| formula | space group | system | theory | remark | result |
|---|---|---|---|---|---|
| AlN(10-10) with 1 ML of NH2 on Al and 1 ML of H on N (1 ML = one per top-layer atom of that element) | - | C atom (bonded to 3 H and Ga; C-Ga 2.00 Å; one of 2 alike) of intact adsorbed GaMe3, coverage 1.08 per nm² | r2SCAN on r2SCAN+rVV10 geometries | - | Bader charge of C (ground state) -0.39 e; Bader charge of C (with the core hole, counting its charge) -1.20 e; adsorbate's gain of Bader electrons with the core hole (which overstates the charge transfer) 0.12 |
| bare (110)-oriented molybdenum surface | - | C atom (bonded to 3 H and C) of intact adsorbed Pt(MeCp)Me3, coverage 0.89 per nm² | r2SCAN on r2SCAN+rVV10 geometries | partly dissociated, with a bond stretched by over 18% | Bader charge of C (ground state) 0.01 e; Bader charge of C (with the core hole, counting its charge) -1.14 e; adsorbate's gain of Bader electrons with the core hole (which overstates the charge transfer) 0.63 |
| bare TiN(100) | - | C atom (bonded to 3 H and C; one of 4 alike) of intact adsorbed Si(OEt)4, coverage 0.86 per nm² | r2SCAN on r2SCAN+rVV10 geometries | - | Bader charge of C (ground state) -0.02 e; range of the initial-state C 1s shifts over the like atoms (highest less lowest) 0.16 eV |
| pristine monoclinic HfO2(-111) | - | C atom (in C9H21O3Ti; bonded to 3 H and C; one of 6 alike) of the adsorbed product of the step Ti(OiPr)4 → Ti(OiPr)3* + OiPr*, coverage 0.76 per nm² | r2SCAN on r2SCAN+rVV10 geometries | the product may have lower forms | Bader charge of C (ground state) 0.07 e; Bader charge of C (with the core hole, counting its charge) -1.09 e; adsorbate's gain of Bader electrons with the core hole (which overstates the charge transfer) 0.12; range of the initial-state C 1s shifts over the like atoms (highest less lowest) 0.36 eV |
| α-cristobalite SiO2(101) slab with single (Q3) silanols at a coverage of 4.9 nm⁻² | - | C atom (in a molecule with no bond to the surface; bonded to 3 H and C) of intact adsorbed (1,5-cyclooctadiene)(ethylcyclopentadienyl)iridium, coverage 0.61 per nm² | r2SCAN on r2SCAN+rVV10 geometries | - | Bader charge of C (ground state) 0.05 e; Bader charge of C (with the core hole, counting its charge) -1.10 e; adsorbate's gain of Bader electrons with the core hole (which overstates the charge transfer) 0.04 |
| Si3N4(0001) (β phase, NH2: 6.0 nm⁻², NH: 6.0 nm⁻²) | - | C atom (in C4H10O2Sb; bonded to 3 H and C; one of 2 alike) of the adsorbed product of the step N-H* + Sb(OEt)3 → N-Sb(OEt)2* + EtOH, coverage 0.67 per nm² | r2SCAN on r2SCAN+rVV10 geometries | the product may have lower forms; less sure, as electrons probably drifted into a level that the hole pulls down | Bader charge of C (with the core hole, counting its charge) -1.11 e; adsorbate's gain of Bader electrons with the core hole (which overstates the charge transfer) 0.08 |
| 4H-SiC | P63mc | Mg on Si's site next to P on Si's site, 4H polytype, charge -1, on the Si site with 4 C at 1.88 to 1.89 Å, atom: C with 1 P at 1.73 Å, 2 Si at 1.85 to 1.86 Å and 1 Mg at 2.11 Å, 1.7 Å from the defect | r2SCAN | - | Bader charge of C (ground state) -2.55 e; change in the Bader charge of C (from the perfect crystal) 0.18 e |
| Cl:Si0.5Ge0.5(100)-(2×1) with both atoms of every dimer singly Cl-terminated | - | C atom (in C5H5; bonded to 2 H and 2 C) of reacted MgCp2 (turned into C10H10ClMg (with Cl from the slab, on Cl and Si)), coverage 0.82 per nm² | r2SCAN on r2SCAN+rVV10 geometries | one random arrangement of the alloy; other products may be lower | Bader charge of C (ground state) -0.04 e; Bader charge of C (with the core hole, counting its charge) -1.14 e; adsorbate's gain of Bader electrons with the core hole (which overstates the charge transfer) 0.21 |
| bixbyite In2O3(111) fluorinated to 3.4 bridge-bonded F atoms nm⁻² | - | C atom (in C5HF6O2; bonded to O and 2 C; one of 2 alike) of reacted hexafluoroacetylacetone (enol) (split into C5HF6O2 (on In) and H (on O)), coverage 0.56 per nm² | r2SCAN on r2SCAN+rVV10 geometries | other products may be lower | Bader charge of C (ground state) 0.80 e; range of the initial-state C 1s shifts over the like atoms (highest less lowest) 0.07 eV |
| Si(100)-(2×1) slab with one OH at the same end of every dimer in a row and one H at the opposite end | - | C atom (in a molecule with no bond to the surface; bonded to H, C and N; C-C 1.37 Å, C-N 1.38 Å) of intact adsorbed imidazole, coverage 0.85 per nm² | r2SCAN on r2SCAN+rVV10 geometries | the surface is metastable, as it has a lower form | Bader charge of C (ground state) 0.59 e; Bader charge of C (with the core hole, counting its charge) -0.76 e; adsorbate's gain of Bader electrons with the core hole (which overstates the charge transfer) 0.09 |
| bare (0001)-oriented cobalt surface | - | C atom (in CO; bonded to O, and to Co of the surface) of the adsorbed product of the step CCTBA → CO* + C11H10Co2O5* (CCTBA dissociates at its Co-C bond), coverage 1.19 per nm² | r2SCAN on r2SCAN+rVV10 geometries | the product may have lower forms | Bader charge of C (ground state) 0.82 e; Bader charge of C (with the core hole, counting its charge) 0.14 e; local spin moment of C (ground state) -0.03 μB; local spin moment of C (with the core hole) -0.12 μB; adsorbate's gain of Bader electrons with the core hole (which overstates the charge transfer) 1.12 |
| hydroxyl-covered monoclinic ZrO2(-111) with a bridging OH density of 4.5 × 10¹⁴ cm⁻² | - | C atom (bonded to H, N and 2 C; C-N 1.48 Å, C-C 1.53 to 1.54 Å) of intact adsorbed SiH3(NiPr2), coverage 0.75 per nm² | r2SCAN on r2SCAN+rVV10 geometries | a bond of the surface opens | Bader charge of C (ground state) 0.41 e; Bader charge of C (with the core hole, counting its charge) -0.70 e; adsorbate's gain of Bader electrons with the core hole (which overstates the charge transfer) 0.15 |
| clean InP(110) surface | - | C atom (bonded to H and 2 C; one of 3 alike) of intact adsorbed pyridine, coverage 0.68 per nm² | r2SCAN on r2SCAN+rVV10 geometries | - | Bader charge of C (ground state) 0.14 e; range of the initial-state C 1s shifts over the like atoms (highest less lowest) 0.28 eV |
| bare, unpassivated (0001) surface of the α polymorph of Al2O3 | - | C atom (in C11H10Co2O5; bonded to 3 H and C; one of 3 alike) of the adsorbed product of the step CCTBA → CO* + C11H10Co2O5* (CCTBA dissociates at its Co-C bond), coverage 0.73 per nm² | r2SCAN on r2SCAN+rVV10 geometries | the product may have lower forms | Bader charge of C (ground state) 0.06 e; Bader charge of C (with the core hole, counting its charge) -1.06 e; adsorbate's gain of Bader electrons with the core hole (which overstates the charge transfer) 0.13; range of the initial-state C 1s shifts over the like atoms (highest less lowest) 0.15 eV |
| boron arsenide | F-43m, no. 216 | C replacing As at the coherent twin interface with (111) twin plane, a rotation twin, charge -1 | r2SCAN (VASP) | - | Bader charge of C (on the site nearest the fault plane) -2.0 e; shortest C-B distance (on the site nearest the fault plane) 1.720 Å; displacement of C off its site (on the site nearest the fault plane) 0.01 Å; Bader charge of C (far from the fault) -2.0 e; shortest C-B distance (far from the fault) 1.724 Å; displacement of C off its site (far from the fault) 0.00 Å |
| clean Cu2O(111) surface | - | C atom (in C13H17HfO; bonded to 3 H and O) of reacted Hf(MeCp)2Me(OMe) (split into C13H17HfO (on O) and CH3 (on Cu)), coverage 0.81 per nm² | r2SCAN on r2SCAN+rVV10 geometries | another termination may be more stable; the surface is metastable, as it has a lower form; includes a rearrangement of the slab; other products may be lower | Bader charge of C (ground state) 0.50 e; Bader charge of C (with the core hole, counting its charge) -0.54 e; adsorbate's gain of Bader electrons with the core hole (which overstates the charge transfer) 0.15 |
| clean In0.5Ga0.5As(110) surface | - | C atom (bonded to H and 2 C) of intact adsorbed acetylacetone (enol), coverage 0.69 per nm² | r2SCAN on r2SCAN+rVV10 geometries | the alloy is an ordered stand-in | Bader charge of C (ground state) 0.09 e |
| bare (100)-oriented copper surface | - | C atom (bonded to H and 2 O) of intact adsorbed HCOOH, coverage 0.99 per nm² | r2SCAN on r2SCAN+rVV10 geometries | - | Bader charge of C (ground state) 1.62 e; Bader charge of C (with the core hole, counting its charge) 0.38 e; adsorbate's gain of Bader electrons with the core hole (which overstates the charge transfer) 0.98 |
| bare (110)-oriented tantalum surface | - | C atom (in CH2O; bonded to 2 H and O, and to 2 Ta of the surface) of the adsorbed product of the step OMe* → H2C=O* + H* (earlier: OMe is adsorbed alone), coverage 0.81 per nm² | r2SCAN on r2SCAN+rVV10 geometries | the product may have lower forms | Bader charge of C (ground state) -0.20 e; Bader charge of C (with the core hole, counting its charge) -0.83 e; adsorbate's gain of Bader electrons with the core hole (which overstates the charge transfer) 0.65 |
| (111) facet of MgO, hydroxylated to 13.1 bridging OH per nm² | - | C atom (in C5H5MgO3; bonded to H, O and 2 C; one of 2 alike) of the adsorbed product of the step O-Mg(C5H5)* + O3 → O-Mg(C5H5O3)* (earlier: MgCp2 binds at O-H and loses Cp as CpH), coverage 1.09 per nm² | r2SCAN on r2SCAN+rVV10 geometries | the product may have lower forms | Bader charge of C (ground state) 0.42 e; Bader charge of C (with the core hole, counting its charge) -0.58 e; adsorbate's gain of Bader electrons with the core hole (which overstates the charge transfer) 0.09 |
| GaAs(100)-(2×2), ending in As dimers with one H each | - | C atom (in C5H16NSi, which has no bond to the surface; bonded to 3 H and N; one of 2 alike) of reacted SiMe3(NMe2) (turned into C5H16NSi (with H from the slab, with no bond to the surface)), coverage 0.78 per nm² | r2SCAN on r2SCAN+rVV10 geometries | other products may be lower | Bader charge of C (ground state) 0.22 e; Bader charge of C (with the core hole, counting its charge) -0.82 e; adsorbate's gain of Bader electrons with the core hole (which overstates the charge transfer) 0.18; range of the initial-state C 1s shifts over the like atoms (highest less lowest) 0.12 eV |
| beta-Ga2O3 | C2/m | C on O's site next to Sn on Ga's site, charge -1, on the O site with 4 Ga at 1.87 to 2.07 Å and the Ga site with 6 O at 1.94 to 2.07 Å, atom: C with 3 Ga at 1.88 to 1.97 Å and 1 Sn at 2.06 Å, part of the defect | r2SCAN | - | Bader charge of C (ground state) -1.52 e |
| unpassivated germanium (100) in the p(2×2) tilted-dimer structure | - | C atom (in CO; bonded to O, and to Ge of the surface) of reacted W(CO)6 (split into C5O5W (on Ge) and CO (on Ge)), coverage 0.78 per nm² | r2SCAN on r2SCAN+rVV10 geometries | other products may be lower; less sure, as electrons probably drifted into a level that the hole pulls down | Bader charge of C (with the core hole, counting its charge) 0.24 e; adsorbate's gain of Bader electrons with the core hole (which overstates the charge transfer) 0.84 |
| hydroxylated hexagonal La2O3(0001) (10.0 OH/nm²) | - | C atom (in C6H16N2Zr; bonded to 3 H and C; one of 2 alike) of the adsorbed product of the step O-H* + O-Zr(NEtMe)3* → (O)2Zr(NEtMe)2* + HNEtMe (earlier: Zr(NEtMe)4 binds at O-H and loses NEtMe as HNEtMe), coverage 0.83 per nm² | r2SCAN on r2SCAN+rVV10 geometries | one of several forms of this termination; the surface is metastable, as it has a lower form; the product may have lower forms; a little less sure, as it converged slowly | Bader charge of C (with the core hole, counting its charge) -1.09 e; adsorbate's gain of Bader electrons with the core hole (which overstates the charge transfer) 0.11 |
| surface-hydroxylated anatase TiO2(001) (4.7 OH_t/nm²) | - | C atom (bonded to 3 H and C) of intact adsorbed Si(nPr)Cl3, coverage 0.78 per nm² | r2SCAN on r2SCAN+rVV10 geometries | the real surface's full reconstruction is left out | Bader charge of C (ground state) 0.03 e; Bader charge of C (with the core hole, counting its charge) -1.08 e; adsorbate's gain of Bader electrons with the core hole (which overstates the charge transfer) 0.09 |
| pristine wurtzite ZnO(10-10) | - | C atom (in CHO2; bonded to H and 2 O) of reacted HCOOH (split into CHO2 (on Zn) and H (on O)), coverage 0.75 per nm² | r2SCAN on r2SCAN+rVV10 geometries | other products may be lower | Bader charge of C (ground state) 1.66 e |
| bare Pt(111) | - | C atom (in CH3; bonded to 3 H, and to Pt of the surface; one of 3 alike) of the adsorbed product of the step AlMe2* → AlMe* + Me* (earlier: AlMe3 monomer dissociates at its bond to Me), coverage 0.94 per nm² | r2SCAN on r2SCAN+rVV10 geometries | one Me had left the Al atom beforehand, which the equation doesn't show; the program warned about the relaxation's electronic state; the product may have lower forms | Bader charge of C (ground state) -0.14 e; Bader charge of C (with the core hole, counting its charge) -1.06 e; adsorbate's gain of Bader electrons with the core hole (which overstates the charge transfer) 0.78; range of the initial-state C 1s shifts over the like atoms (highest less lowest) 0.16 eV |
| clean RuAl(110) surface | - | C atom (bonded to H, 2 C and Co; one of 4 alike) of intact adsorbed CoCp2, coverage 1.00 per nm² | r2SCAN on r2SCAN+rVV10 geometries | partly dissociated, with a bond stretched by over 18%; may be in another magnetic state; at best metastable, as a reacted form is lower | Bader charge of C (ground state) -0.17 e; Bader charge of C (with the core hole, counting its charge) -1.22 e; adsorbate's gain of Bader electrons with the core hole (which overstates the charge transfer) 0.90; range of the initial-state C 1s shifts over the like atoms (highest less lowest) 0.36 eV |